Computed values

## α-cristobalite SiO2(101) with 4.9 single silanols per nm², after adding 2.5 HF per nm², one impact of a neutral 50 eV Ar atom, incident along the normal, on a line that passes 1.30 Å from O 1.1 Å below the top and 0.26 Å from Si 2.1 Å below the top, slab at 0 K, depths below the host's highest atom, negative above it
r2SCAN molecular dynamics results
remark: one trajectory, not a mean
projectile depth position (t = 0.8 fs): -3.53 Å
projectile depth position (t = 5 fs): -2.88 Å
projectile depth position (t = 9.2 fs): -2.23 Å
projectile depth position (t = 13.4 fs): -1.58 Å
projectile depth position (t = 17.6 fs): -0.94 Å
projectile depth position (t = 21.8 fs): -0.29 Å

## V_Si on the Mo–Si-terminated C11b MoSi₂(103) surface, bulk-terminated surface
RPBE results
remark: not checked against measurements; this ideal face wouldn't be stable in equilibrium; may not be converged with the cell's size
effective formation energy at 300 °C relative to the stoichiometric bulk crystal: 1.24 eV

## HfC [Fm-3m], dissolved Pt, rich limits set by the pure elements or spontaneous vacancies, ignoring other compounds
optB86b-vdW on r2SCAN geometries results
remark: the same calculation in r2SCAN missed its lab check
equilibrium activation energy for diffusion by the C vacancy mechanism, relative to its most stable site (Hf-rich limit): 3.74 eV
Q (V_C mechanism, equilibrium, C-rich, from the most stable site): 6.14 eV

## amorphous In-Ga-Zn oxide (In:Ga:Zn = 3:1:1), H atom (neighbours In at 1.83 Å (which has 4 O), In at 2.09 Å (4 O); nearest O at 2.42 and 2.53 Å) at an O vacancy holding one H (charge +1; as H on metal; the missing O was bonded to 3 In and 1 Zn; nearest metals In at 2.1 Å, In at 2.2 Å, Zn at 2.2 Å, In at 2.4 Å and Ga at 2.9 Å)
LAK on r2SCAN geometries results
remark: such values missed their lab check, which had only other elements; a learned potential made the glass
NQCC C_Q for ²H: 0.042 MHz
EFG asymmetry parameter η: 0.44

## perovskite BaZrO₃ with 1 Zr replaced by Ta and 1 O by N in a supercell of 8 formula units, lowest-energy configuration found, zero stress, space group P4, pseudocubic axes with a ≤ b ≤ c
DFT-PBEsol results
remark: the same calculation in PBEsol on the r2SCAN+rVV10 structure missed its lab check
electronic dielectric constant along a: 5.07
b-axis optical permittivity: 5.07
ε∞ along c: 5.28

## amorphous Si₂N₂O with 1.7 NH₂, 3.4 OH and 3.4 NH per nm², after adsorbing 5.1 HCl per nm², removal of one surface atom as NH3(g), 1.18 nm² slab cell
rev-vdW-DF2//r2SCAN+rVV10 results
remark: not checked against measurements; a rebuilt layer, which a real surface needn't reach; an upper bound; one patch of a glass that a learned potential made; the starting surface has a lower form
removal energy at the easiest site found, with any ligands taken from the surface: 1.59 eV

## amorphous indium-gallium oxide (1:2 In:Ga), Ga atom (bonded to 5 O; 3.14 Å from the defect) at an O vacancy holding two H (charge 0; as two H on metals; the missing O was bonded to 2 Ga; nearest metals Ga at 1.7 Å, Ga at 1.9 Å, Ga at 2.6 Å, In at 3.4 Å and In at 3.5 Å)
DFT-r2SCAN results
remark: such values missed their lab check; a learned potential made the glass; includes a lasting rearrangement of the glass
⁷¹Ga quadrupole coupling C_Q (eQV_zz/h): -20.4 MHz
EFG asymmetry parameter η: 0.56

## wurtzite AlN, Zn at the Al position neighboring Be at the Al position (ZnAl–BeAl), charge +1, spin 3/2, about Cs symmetry, nucleus: N with 1 Be at 1.77 Å, 2 Al at 1.92 Å and 1 Zn at 2.17 Å, 3.11 Å from the atom with the most spin
DFT-HSE06 results
remark: a lower, rearranged state exists; a state with opposed spins is lower; the ground state is unsure
¹⁴N HFC principal value Aii (lowest in magnitude): -3.47 MHz
principal component of A(¹⁴N) with the second-largest magnitude: -4.80 MHz
¹⁴N HFC tensor principal value of greatest magnitude: 25.0 MHz
core-polarization correction to the ¹⁴N Fermi-contact hyperfine coupling: -10.3 MHz

## short-circuited Mo(110)/Pca2_1-Hf₀.₅Zr₀.₅O₂(001)/Mo(110) heterostructure, 8 cation planes thick, ordered alloy, bcc Mo strained to fit the film, abrupt single-domain model, polarization counted from cubic fluorite, with Zn in place of all the outermost cations and 1 O removed for each outermost cation at its top interface, polarized toward the top interface, at the interface that the polarization points away from
r2SCAN+rVV10 results
remark: not checked against measurements; the film became distorted at an interface
density of atomic contacts across the interface between film-side O and electrode-side Mo: 18.9 per nm²
min. contact length (film O to electrode Mo): 2.07 Å
average O(film)–Mo(electrode) bond length: 2.18 Å
density of atomic contacts across the interface between film-side Zr and electrode-side Mo: 13.9 per nm²
min. contact length (film Zr to electrode Mo): 2.94 Å
average Zr(film)–Mo(electrode) bond length: 3.41 Å

## zinc-blende GaAs [F-43m], Si on Ga's site next to a vacancy of Ga, charge 0, Cs symmetry, local vibrational mode: the 2nd highest of 3
DFT-r2SCAN results
remark: the ground state's spin is unsure
kinetic energy distribution (KED) fraction for the Si atom in the defect: 0.81
fractional contribution to the mode's kinetic energy from the larger contributor of 2 arsenic atoms 2.41 Å from the defect's silicon: 0.08
KE(As)/KE(mode) for As at 2.41 Å from defect Si (lower ratio of 2 such atoms): 0.08
tilt of the defect Si atom's oscillation direction away from ⟨110⟩: 0 deg

## aminated m-HfO₂(001) surface with bridging NH₂ and bridging OH coverages of 3.8 and 3.8 nm⁻², respectively, surface O atom (bonded to 2 Hf, and to Mo of the adsorbate; 0.1 Å below the adsorbate-free surface's top heavy atom) beside intact adsorbed MoF6, θ = 0.95 nm⁻²
r2SCAN+rVV10 results
remark: the surface is metastable, as it has a lower form; at best metastable, as a reacted form is lower
min. O-Hf bond distance: 2.20 Å
longest O–Hf bond: 2.31 Å
O–Mo bond length to the adsorbate: 1.87 Å

## α-Al₂O₃, N interstitial (Nᵢ), total magnetization (μB): 2 for q = +1, 1 for q = 0
DD-r2SCAN results
remark: the same atoms are lower as another defect; one vibration describes it poorly; such barriers missed their lab check, and real ones can be far lower
classical thermal barrier for hole capture from the 1D configuration-coordinate model, starting charge state 0: 1.13 eV
ΔEb for h⁺ capture (Marcus), initial charge state 0: 0.27 eV